Computed values

| formula | symmetry | functional | remark | magnetization M [μ_B/atom] |
|---|---|---|---|---|
| LiNi3F12 | R3 | r2SCAN+U | - | 0.19 |
| Bi1 Cl6 Cs2 In1 | Fm-3m | r2SCAN+rVV10 | - | 0.00 |
| BiCuS2 | P-3m1 | r2SCAN | - | 0.00 |
| F3 Rb1 Sn1 | P63mc | HSE06 | - | 0.00 |
| Ag1 Cs1 F5 | Ima2 | r2SCAN+rVV10 | the magnetic order is undecided | 0.14 |
| Cl1 Gd1 Mo1 O4 | C2/m | r2SCAN+rVV10 | the magnetic order is undecided | 0.00 |
| rock-salt nickelous oxide | - | r2SCAN+U | - | 0.00 |
| N3 P1 Si1 | C2/c | r2SCAN | - | 0.00 |
| K4NiO4 | I-4 | r2SCAN | - | 0.00 |
| Li4 O4 Sn1 | Cmcm | r2SCAN | - | 0.00 |
| In4 Rb1 | I4/mmm | r2SCAN | - | 0.00 |
| Al1 Cu1 Se1 Te1 | Pnma | PBE | - | 0.00 |
| As2TeSe2 | P21/c | r2SCAN+rVV10 | - | 0.00 |
| B1 In1 Ti1 | P63/mmc | r2SCAN | - | 0.00 |
| CuInSiTe4 | I-4 | r2SCAN+rVV10 | - | 0.00 |
| Li1 Ru2 Si2 | I4/mmm | PBE | - | 0.00 |
| Fe2 La1 Ni3 | P6/mmm | r2SCAN | - | 1.19 |
| CuScSiSe4 | I-4 | r2SCAN+rVV10 | - | 0.00 |
| Er2 S5 Zr1 | Pnma | r2SCAN | 4f moments left out | 0.00 |
| CoFe2CrO6 | R3 | r2SCAN+U | - | 0.70 |
| Co1 Na1 S2 | Fd-3m | r2SCAN | - | 0.00 |
| In2 Ni1 Tb1 | Cmcm | PBE | 4f moments left out | 0.00 |
| C1 F1 Li3 O3 | P63mc | r2SCAN | - | 0.00 |
| LiGaSnF6 | Pc | r2SCAN | - | 0.00 |